[HSE] nitrogen substituting for oxygen in amorphous indium gallium zinc oxide (In:Ga:Zn = 3:2:1), O site originally coordinated by Ga (2.00 Å) and three In (2.15, 2.17 and 2.23 Å) (remark: a learned potential made the glass; not checked against measurements, and a related check on crystals missed; one site in one model): reaction energy of filling the O vacancy (negative if favourable) (from ½N2, charge 0 when empty and -1 when filled, Fermi level at the conduction band minimum) = 0.64 eV, reaction energy of filling the O vacancy (negative if favourable) (from ½N2, charge +2 when empty and -1 when filled, Fermi level at the conduction band minimum) = 1.29 eV
[PBEsol ΔSCF on r²SCAN+rVV10 geometries] α-cristobalite SiO₂(101) surface with 4.9 single silanol groups per nm², Hf atom (in CH3Cl2HfO; bonded to O and 2 Cl, and to 2 O of the surface) of the adsorbed product of the step O-HfCl3* + MeOH → O-HfCl2(OMe)* + HCl (earlier: HfCl4 binds at O-H and loses Cl as HCl), adsorbed at a surface density of 0.61 × 10¹⁴ per cm² (remark: its lab check passed, but had no case like this; its calibration, in a metal, may not carry over; the product may have lower forms; less sure for a transition metal in a compound): core-level Hf 4f7/2 binding energy (from the vacuum level of the adsorbate-free surface, calibrated to one measured line) = 22.42 eV
[scalar-relativistic PBE0] neon–rhodium neutral-atom pair in isolation, lowest-energy electronic solution found, classical scattering integral over the repulsive part of the pair potential, energy as ECM (remark: not checked against measurements): momentum-transfer cross section (at 100 eV) = 3.15 Å², momentum-transfer cross section (at 300 eV) = 1.83 Å², momentum-transfer cross section (at 1000 eV) = 0.925 Å², momentum-transfer cross section (at 3000 eV) = 0.435 Å²
[HSE06 on r²SCAN geometries] amorphous indium gallium zinc oxide with an atomic ratio of In:Ga:Zn = 1:2:1, O atom (bonded to 2 Ga and 1 Zn; 3.11 Å from the defect) at an O vacancy (charge 0; the missing O was bonded to 3 Ga; nearest metals Ga at 1.6 Å, Ga at 1.6 Å, Ga at 2.4 Å, Ga at 3.2 Å and Zn at 3.4 Å) (remark: such values missed their lab check; a learned potential made the glass): quadrupole coupling C_Q of ¹⁷O = 5.61 MHz
[r²SCAN-D4//PBE0-D3(BJ)] gas-phase reaction AlCpCl2 → AlCl2 + Cp (remark: not checked against measurements): reaction enthalpy at 298 K = 319.6 kJ/mol
[DD-r²SCAN] β-gallium sesquioxide (C2/m), substitutional Mn impurity at the Ga site, Ga site, CN = 6 (O), d_avg = 2.00 Å, M = 3 μB (q = +1), 4 μB (q = 0) (remark: the host also self-traps holes; such values missed their lab check): emission width at 0 K (hole capture at charge 0) = 0.57 eV
[RPBE//rev-vdW-DF2] elementary step TaI₂* → TaI* + I* on the N-terminated (101̄1) surface of ε-phase TaN (remark: the top lies below the separated reactants or products): activation barrier from the adsorbed reactant = -0.03 eV
[r²SCAN+rVV10] pseudomorphic Pd on Pt(110), 1 monolayer (remark: the slab's magnetism may be an artefact): work function = 4.87 eV, shortest distance from the first layer to substrate Pt = 2.69 Å, Bader charge per atom of the first layer = 0.08 e, magnitude of the top layer's Hirshfeld spin moment per atom = 0.11 μB, top layer's d-band centre relative to the Fermi level = -1.91 eV
[r²SCAN+rVV10] 4-layer-thick WS₂ nanosheet with an AbA BcB CaC AcA stacking pattern, bottom-up stacking notation, uppercase anions (remark: not checked against measurements): interlayer binding energy (per interface) = 22.34 meV/Å², electrostatic potential step (vacuum above minus below) = -108.9 mV, out-of-plane 2D polarization (positive upward) = -0.964 pC/m
[r²SCAN] gadolinium-doped ZrO₂ in the polar Pca2_1 phase, Gd on 6.25% of cation sites with compensating V_O on 1.56% of O sites, (111)-oriented film at +1% epitaxial strain, biaxial, one Zr₃₀Gd₂O₆₃ special quasirandom structure, uniform switching through the t-phase (remark: not checked against measurements; the tetragonal structure is distorted): switching barrier = 23.9 meV per formula unit, energy of the reversed state relative to the start, with the dopants left in place = 11.6 meV per formula unit, spontaneous polarization (half the charge switched along c) = 43.6 μC/cm²
[r²SCAN on r²SCAN+rVV10 geometries] clean Mo(110), C atom (bonded to 2 H, C and Ga) of intact adsorbed GaEt3, adsorbed at a surface density of 0.89 × 10¹⁴ per cm² (remark: at best metastable, as a reacted form is lower): Bader charge of C (ground state) = -0.38 e, Bader charge of C (with the core hole, counting its charge) = -1.18 e, adsorbate's gain of Bader electrons with the core hole (which overstates the charge transfer) = 0.59
[DD-PBE0 on HSE06 geometries] HfZrO4 (Pc), C on O's site, polar orthorhombic phase, Hf and Zr in alternate (001) planes, charge +1, spin 1/2, on the O site with 2 Hf and 2 Zr at a mean 2.19 Å, about C1 symmetry, nucleus: Hf with 6 O at 2.02 to 2.36 Å and 1 C at 2.53 Å, 2.53 Å from the atom with the most spin (remark: this charge is never the stable one): net spin on the atom (in its Voronoi cell) = 0.039 electrons
[transition-state theory with Eckart tunneling on PBE0-D3(BJ)//ωB97X-D3(BJ)] gas-phase protolysis Cu(Me-amd) + N2H4 → Cu(NH2NH) + HMe-amd, HMe-amd: N,N'-dimethylacetamidine, Me-amd: N,N'-dimethylacetamidinate (remark: the same calculation in ωB97M-V missed its lab check on rates; in ωB97M-V at 300 °C it's limited by the products' separation, so only an upper bound; overstated, as the saddle lies below the reactants; the pair may be trapped as a complex): log10 of the rate constant in cm³ molecule⁻¹ s⁻¹ (100 °C, high-pressure limit) = -17.1, log10 of the rate constant in cm³ molecule⁻¹ s⁻¹ (200 °C, high-pressure limit) = -15.2, log10 of the rate constant in cm³ molecule⁻¹ s⁻¹ (300 °C, high-pressure limit) = -13.9, log10 of the rate constant in cm³ molecule⁻¹ s⁻¹ (400 °C, high-pressure limit) = -13.0
[transition-state theory on rev-vdW-DF2//r²SCAN+rVV10] a-Al₂O₃ surface (7.2 OH·nm⁻²) after conversion of Mo(C₆H₆)₂ to Mo(C₆H₆)* with C₆H₆ evolution, reaction Mo(C6H6)* + H2 → MoH(C6H6)* + H* (with that H on an atom that held the fragment), supercell area 1.11 nm², p_gas = 10 Pa (remark: not checked against measurements; a lower path may exist; one patch of a glass that a learned potential made; the precursor's own reaction is doubtful; the saddle may be that of another motion; the slab has a lower form; with estimated vibrations): log10 of the rate constant of the reaction from the adsorbed state in s⁻¹ (250 °C) = -5.8
[scalar-relativistic r²SCAN] zirconium–tantalum neutral-atom pair in isolation, unrestricted formalism, lowest electronic state obtained: expectation value of S² (0.35 Å apart) = 3.78, expectation value of S² (0.4 Å apart) = 0.76, expectation value of S² (0.45 Å apart) = 0.75, expectation value of S² (0.5 Å apart) = 0.76, expectation value of S² (0.6 Å apart) = 0.76, expectation value of S² (0.7 Å apart) = 0.75
[optB88-vdW//rev-vdW-DF2] the reaction HF* + O* → OH* + F* on Rh(111) (remark: not checked against measurements): reaction energy (each species adsorbed separately) = 0.05 eV